DD-r2SCAN predicts that a Co-for-Al substitution in rhombohedral AlLaO3 [R-3c] (overall spin moment 0 μB when the defect charge is 0, 1 μB when it is -1, metastable arrangement when it is -1) (remark: a lower electronic state was found) has a transition level above valence band (0/-1) of 3.44 eV and a transition level below conduction band (0/-1) of 2.80 eV.
PW6B95-D3(BJ)//ωB97X-D3(BJ) gives the reactant complex of the gas-phase protolysis Ti(CH3)Cl3 + CH3CH(CH3)OH → Ti(CH3CH(CH3)O)Cl3 + CH4 (singlet) (remark: not checked against measurements) an enthalpy at 298 K relative to the separated reactants of -50.3 kJ/mol.
DD-PBE0 on HSE06 geometries gives a substitutional Au impurity complexed with an interstitial Na atom in diamond cubic Si [Fd-3m] (charge +1, spin 1/2, about Cs symmetry, nucleus: Si with 4 Si at 2.35 to 2.44 Å and 1 Na at 2.79 Å, 4.55 Å from the atom with the most spin, mean of 2 alike) (remark: the ground state is unsure) a net spin on the atom (in its Voronoi cell) of 0.019 electrons.
r²SCAN predicts that an O atom (of a hydroxyl; neighbours Ga at 1.89 Å (which has 4 O), Zn at 2.15 Å (4 O), Zn at 2.15 Å (5 O); H at 0.977 Å; 0.98 Å from the defect) at interstitial H (charge +1; as a hydroxyl; nearest metals Ga at 2.3 Å, Zn at 2.6 Å, Zn at 2.6 Å, Ga at 3.1 Å and Zn at 3.1 Å) in amorphous Ga-Zn oxide (Ga:Zn = 2:1) (remark: such values missed their lab check; a learned potential made the glass) has a quadrupole coupling C_Q of ¹⁷O of -6.17 MHz and a field-gradient asymmetry η of 0.83.
r2SCAN on HSE06 geometries predicts that a Ba-for-Hf substitution complexed with a missing O atom in monoclinic HfO2 [P21/c] (charge -3, spin 1/2, on the O site with 3 Hf at a mean 2.08 Å, about C1 symmetry, nucleus: Hf with 6 O at 2.02 to 2.32 Å, 3.25 Å from the atom with the most spin) has a net spin on the atom (in its Voronoi cell) of 0.044 electrons.
ωB97M-V//ωB97X-D3(BJ) gives the gas-phase reaction SiH[N(CH3)2]3 + SiH2Cl2 → SiCl[N(CH3)2]3 + SiH3Cl (remark: not checked against measurements) a reaction enthalpy at 298 K of -26.2 kJ/mol, a Gibbs energy of reaction at 100 °C and 1 bar of -26.2 kJ/mol, a Gibbs energy of reaction at 200 °C and 1 bar of -26.0 kJ/mol, a Gibbs energy of reaction at 300 °C and 1 bar of -25.8 kJ/mol and a Gibbs energy of reaction at 400 °C and 1 bar of -25.6 kJ/mol.
DD-RSH-CAM predicts that Gd on Ba's site in tetragonal BaTiO3 [P4mm] (remark: the perfect host is probably unstable at 0 K) has a distance from the Gd atom to its nearest neighbour, O (charge +1) of 2.35 Å, a displacement of the Gd atom from the lattice site (charge +1) of 0.46 Å, a distance from the Gd atom to its nearest neighbour, O (charge 0) of 2.32 Å and a displacement of the Gd atom from the lattice site (charge 0) of 0.47 Å.
HSE06 on r2SCAN geometries gives hexagonal SiC (4H, P6₃mc) with 1.3×10²¹ Mn atoms/cm³ occupying 2.78% of the Si positions (dopants: neutral and periodic, site: quasi-cubic, neighbors: 4 C, lattice: undoped r2SCAN, site symmetry: 3m, SOC: off) (remark: not checked against measurements; another form is close in energy, and other methods may prefer it) a theoretical change in the band gap on doping (between the host-like band edges) of 0.145 eV.
HSE gives a Hf-for-In substitution complexed with a native O interstitial in ZnGaInO4 [P2/m] (ordered cation arrangement, at the In site with 6 O nearest neighbours, mean distance 2.19 Å, net magnetization 0 μB in charge state +1 and 1 μB in charge state 0, metastable structure in charge state +1) (remark: a lower electronic state was found; one charge is never the lowest (negative U); such barriers missed their lab check, and real ones can be far lower) a classical capture barrier from the configuration-coordinate curves (hole capture at charge 0) of 0.01 eV.
HSE06-D3(BJ)//r2SCAN+rVV10 predicts that the etch step (*Si)SiCl3 + H(g) → *Si• + SiHCl3(g) (H• breaking the last Si-Si back bond; once the site has reacted with 2 Cl2) on Si0.5Ge0.5(100)-(2×1), with one Cl on each dimer atom (initial bonded neighbors of one Si at the site: Cl 2.05 Å, Cl 2.06 Å, Cl 2.06 Å, Si 2.46 Å, 1.22 nm² slab cell) (remark: not checked against measurements; includes the strain of a crowded layer; one random arrangement of the alloy) has an adsorption energy before reaction (negative if bound) of -0.02 eV, a reaction energy (from the separated reactants to the separated products) of -3.00 eV, a reaction energy (from the separated reactants to the adsorbed products, before desorption) of -3.39 eV and a desorption energy of the gaseous product of 0.39 eV.
r²SCAN gives P42/nmc tetragonal ZrO2, Al on 12.5% of cation sites, compensating O vacancies on 3.12% of O sites (on a (001) polar-phase template at -2% epitaxial strain, in its own energetically favored orientation, one Zr28Al4O62 quasirandom configuration) (remark: the same calculation in r2SCAN+rVV10 missed its lab check; the polar phase is strongly distorted; the tetragonal cell is distorted, and is tetragonal only on average) an energy relative to the polar Pca21 film of -25.6 meV per formula unit.
r2SCAN+rVV10 predicts that the band of the Hf-O stretch of OH bonded to Hf (mixed with the motion of the slab's own bonds; the lower in wavenumber of 2 such; one mode per cell) at the reacting site after the step O-H* + O-Hf(OH)3* → (O)2Hf(OH)2* + H2O (earlier: HfCl4 binds at O-H and loses Cl as HCl, then H2O replaces the grafted group's Cl with OH, releasing HCl (three times)) on amorphous SiO2 with 4.1 OH per nm² (1.5 nm² cell) (remark: one small patch, and a learned potential made the glass; the product may have lower forms; less sure, as it couples to atoms that were held) has a share of the named motion in the band of 49 %.
TASK on r2SCAN geometries predicts that Pb-substituted 4H-SiC (P63mc, dopant concentration 7.6×10²⁰ cm⁻³, 1.56% of Si positions) (ordered neutral h-site dopants, 4 C neighbors, undoped-host lattice (r2SCAN), site sym. 3m, w/o SOC) (remark: not checked against measurements; another form is close in energy, and other methods may prefer it) has a shift on doping of the lowest level into which the valence band edge splits of -0.376 eV, a spectral weight of the lowest level into which the valence band edge splits of 8 %, a shift on doping of the second-lowest level into which the valence band edge splits of 0.031 eV and a spectral weight of the second-lowest level into which the valence band edge splits of 90 %.
PW6B95-D3(BJ)//ωB97X-D3(BJ) gives the bimolecular gas-phase abstraction step SiCl3 + ReF6 → SiCl3F + ReF5 (remark: the same calculation in ωB97M-V missed its lab check on transition metals' reaction enthalpies; strong spin-orbit coupling is left out) a reaction enthalpy at 298 K of -260.4 kJ/mol.
PBEsol ΔSCF on r2SCAN+rVV10 geometries predicts that an N atom (bonded to 2 C and W, and to Ti of the surface) of intact adsorbed W(NtBu)2(NMe2)2 on bare C54-phase TiSi2(001) (surface coverage 0.64 nm⁻²) (remark: its lab check passed, but had no case like this; the thin slab distorts; the surface is metastable, as it has a lower form; partly dissociated, with a bond stretched by over 18%; a bond of the surface opens) has a core-level N 1s binding energy (from the Fermi level, calibrated to one measured line) of 398.16 eV.
optB88-vdW//rev-vdW-DF2 gives the reaction CH3N* → CH3* + N* on Al/Ru-terminated RuAl(110) (remark: not checked against measurements) a reaction energy (each species adsorbed separately) of 0.15 eV.
rev-vdW-DF2 gives an ordered monolayer of the alkyne C20H38 (R-C≡CH → RCC* + ½ H2, R = octadecyl) on clean Al(111) single-crystal surface (molecular coverage 4.84 nm⁻², 1 per periodic cell) (remark: this kind of calculation missed its lab check; such tilts were far too large) a tilt of the tails from the surface normal of 35 degrees.
one-shot HSE06 on r2SCAN+rVV10 orbitals and geometries gives an unsupported 6-cation-layer HfO2 (-111) slab cleaved from the monoclinic P21/c phase (H2O-covered faces (2 per face), doped with 2 Y on Hf sites and 1 O vacancy per 44 Å² cell, dopants one cation layer below the surface) (remark: not checked against measurements; sensitive to the arrangement of H; the k-mesh can miss a band edge) an ionisation energy (face near the dopants) of 7.16 eV, an ionisation energy (far face) of 7.24 eV, an electron affinity (face near the dopants) of 1.37 eV, an electron affinity (far face) of 1.46 eV and a theoretical band gap (counting any surface states) of 5.78 eV.
r²SCAN gives an O atom (bonded to 2 In and 2 Zn; 2.75 Å from the defect) at an O vacancy (charge +2; the missing O was bonded to 2 In, 1 Ga and 1 Zn; nearest metals Ga at 1.6 Å, Zn at 1.9 Å, In at 2.5 Å, In at 2.7 Å and In at 3.3 Å) in amorphous InGaZnO_x (In/Ga/Zn molar ratio 2/1/2) (remark: not checked against measurements; a learned potential made the glass; includes a lasting rearrangement of the glass; without the cell's charged background, about 0.2 eV higher per unit of positive charge; with the core hole its sign may differ) an initial-state O 1s binding-energy shift (relative to its element's mean in the defect-free film) of 0.19 eV and an initial-state O 1s binding-energy shift (relative to the same atom without the defect) of 0.24 eV.
GGA-PBEsol predicts that the band of the C-O stretch of CO bonded to Ru (the higher in wavenumber of 2 such; one mode per cell) at the reacting site after the step Ru(dmbd)(CO)3 → Ru(dmbd)(CO)2* + CO (dmbd = 2,3-dimethylbutadiene) on β-Si3N4(0001) with 6.0 NH2 and 6.0 NH per nm² (1.5 nm² cell) (remark: the product may have lower forms) has a mean length of the stretching bonds of 1.169 Å.
RPBE predicts that HfB2 [P6/mmm] (AlB2-type, uniaxial tension along [10-10], other stress components relaxed) (remark: not checked against measurements) has an engineering tensile strain at the peak stress of 11.2 %.
DD-r2SCAN gives a Ge-for-Si substitution complexed with antisite Si on the C sublattice in 4H-SiC (on a hexagonal Si lattice site and a quasi-cubic C lattice site, total spin moment 1 μB in the +1 charge state and 0 μB in the 0 charge state) (remark: the same atoms are lower as another defect; such values missed their lab check) a vertical emission energy if radiative (electron capture at charge +1) of 2.72 eV, a vertical photoionization energy (electron release from charge 0) of 3.38 eV, a vertical emission energy if radiative (hole capture at charge 0) of 0.12 eV and a vertical photoionization energy (hole release from charge +1) of 0.78 eV.
PBEsol on HSE06 geometries gives a F-for-O substitution complexed with a F-for-O substitution in zircon (ZrSiO4) (charge +1, spin 1/2, about C2 symmetry, nucleus: Zr with 6 O at 2.14 to 2.33 Å and 2 F at 2.32 Å, with the most spin) (remark: not checked against measurements; this charge is never the stable one) a quadrupole coupling eQVzz/h of ⁹¹Zr of -25.0 MHz.
harmonic transition-state theory on RPBE//rev-vdW-DF2 gives the reaction Rh(EtCp)(chd)* → Rh(EtCp)* + chd* on Rh(111) precovered with 1.3 (EtCp) per nm² (1.57 nm² cell, chd: 1,3-cyclohexadiene) (remark: a lower path may have been missed; only an estimate, as no saddle converged; may be too fast, as any rise to the separated fragments isn't counted; the reactant is unbound in this method, so this means little) a log10 of the forward rate constant in s⁻¹ (200 °C) of -24.3, a log10 of the forward rate constant in s⁻¹ (300 °C) of -17.7 and a log10 of the forward rate constant in s⁻¹ (400 °C) of -13.1.
r2SCAN+rVV10//rev-vdW-DF2 predicts that N2H4 adsorbed on Ru(0001) precovered with 1.3 chd per nm² (1.59 nm² cell, chd: 1,3-cyclohexadiene) (remark: the same calculation in rev-vdW-DF2 missed its lab check on clean surfaces; the search may have missed a lower arrangement of the layer; the clean surface's cell may differ in width) has a change in adsorption energy from the clean surface (positive if weaker) of 0.40 eV.
PBEsol on rescaled r2SCAN geometries (VASP) predicts that Pb_Au at the (111) CTB in Au [Fm-3m] (remark: not checked against measurements) has a segregation energy (on the site nearest the fault plane, negative if bound) of -0.075 eV.
ωB97X-D3(BJ) predicts that the gas-phase ligand exchange Ti(CH3CH(CH3)O)4 + Al(CH3)3 → Ti(CH3CH(CH3)O)3(CH3) + Al(CH3CH(CH3)O)(CH3)2 has a Ti-C distance (new bond in the first product) of 2.08 Å, a Ti-C Mayer bond order (new bond in the first product) of 1.14, a Hirshfeld charge on the Ti in the first product of 0.57 e, a Al-O distance (new bond in the second product) of 1.70 Å, a Al-O Mayer bond order (new bond in the second product) of 1.14 and a Hirshfeld charge on the Al in the second product of 0.61 e.
HSE06 ΔSCF on r2SCAN geometries predicts that an O atom (neighbours Zn at 1.95 Å (which has 3 O), Zn at 1.99 Å (4 O), Ga at 2.06 Å (5 O), Zn at 2.11 Å (5 O); 2.63 Å from the defect) at an O vacancy (charge +2; the missing O was bonded to 4 Zn; nearest metals Zn at 2.2 Å, Zn at 2.6 Å, Zn at 2.8 Å, Ga at 3.1 Å and Zn at 3.3 Å) in amorphous Ga-Zn-O with Ga:Zn = 1:2 (remark: not checked against measurements; a learned potential made the glass; includes a lasting rearrangement of the glass; without the cell's charged background, about 0.2 eV higher per unit of positive charge) has a core-level O 1s binding-energy shift (relative to its element's mean in the defect-free film) of 0.03 eV.
transition-state theory on r2SCAN+rVV10 gives a single Ir adatom on single-layer MoS2 with its in-plane lattice constant expanded by 1.5% in both directions (remark: this method missed its lab check on barriers) a rate per path of hopping in the easiest direction (25 °C) of 7.3e-05 s⁻¹, a rate per path of hopping in the easiest direction (100 °C) of 0.16 s⁻¹, a rate per path of hopping in the easiest direction (250 °C) of 1100 s⁻¹ and a rate per path of hopping in the easiest direction (400 °C) of 140000 s⁻¹.
r²SCAN predicts that Cr diffusion by exchange with a vacancy in Ti5Si3 [P63/mcm] (substitutional on the Ti site, paired with V_Ti) (remark: not checked against measurements; activation energies built on it missed their lab check) has a migration barrier (along [001]) of 3.10 eV, a upper bound on the migration barrier (in all three dimensions) of 3.66 eV and a top of the highest hop in which the guest moves (above the lowest guest-vacancy pair) of 3.10 eV.
PBEsol on HSE06 geometries gives a Ga-for-Zr substitution in monoclinic ZrO2 (charge +1, spin 1, about C1 symmetry, nucleus: O with 2 Zr at 2.06 to 2.11 Å and 1 O at 2.32 Å, 3.04 Å from the atom with the most spin) (remark: a lower, rearranged state exists) an isotropic ¹⁷O hyperfine coupling a of -12.2 MHz, an axial ¹⁷O hyperfine coupling b (A∥ = a + 2b) of -40.3 MHz, a quadrupole coupling eQVzz/h of ¹⁷O of -8.65 MHz and a net spin on the atom (in its Voronoi cell) of 0.554 electrons.
r2SCAN on HSE06 geometries gives Zr on Al's site next to interstitial H in wurtzite AlN [P63mc] (charge +1, spin 1/2, about Cs symmetry, nucleus: N with 4 Al at 1.90 to 1.92 Å and 1 H at 2.04 Å, 2.04 Å from the atom with the most spin, mean of 2 alike) (remark: this charge is never the stable one; in a test radical the isotropic part was over 25% off the all-electron value) an isotropic ¹⁴N hyperfine coupling a of 15.5 MHz and an axial ¹⁴N hyperfine coupling b (A∥ = a + 2b) of 4.80 MHz.